{"formula": "180-degree domain wall lying in (010) in ferroelectric Pca21 HfO2", "case": "locally Pbca wall with reversed tetragonal pattern and polar layers in register, biaxial strain +1% across the polar axis", "xc": "r²SCAN+rVV10", "remark": "not checked against measurements", "calculated band gap (of a single domain, on the supercell's k-mesh) [eV]": 4.97, "calculated band gap (with the walls, on the supercell's k-mesh) [eV]": 4.87, "valence band edge relative to a single domain's [eV]": -0.01, "conduction band edge relative to a single domain's [eV]": -0.11}
{"formula": "tetragonal polymorph of ZrO2 (P42/nmc) with 6.25% of its cation sites taken by Y and 6.25% by Ta", "case": "polar-phase (001) in-plane lattice, ε∥ = 0%, this phase in its lowest-energy epitaxial orientation, single quasirandom Zr28Y2Ta2O64 supercell", "xc": "HSE06 on r²SCAN+rVV10 geometries", "remark": "not checked against measurements", "calculated band gap (counting any defect levels) [eV]": 5.56}
{"formula": "PtSe2/Ga2Se3 heterobilayer with polar α-In2Se3-type Ga2Se3", "case": "1×1 stacked on 1×1, lattice mismatch accommodated by straining the polar layer, polarized away from PtSe2 with its sixfold-coordinated side in contact", "xc": "HSE06 on r²SCAN+rVV10 geometries", "remark": "not checked against measurements", "calculated band gap [eV]": 1.38}
{"formula": "Si-doped orthorhombic Pbcn HfO2 with 6.25% of cation sites doped", "case": "polar-phase (001) in-plane lattice, ε∥ = -2%, this phase in its lowest-energy epitaxial orientation, single quasirandom Hf30Si2O64 supercell", "xc": "r2SCAN meta-GGA", "remark": "not checked against measurements", "calculated band gap (counting any defect levels) [eV]": 4.94}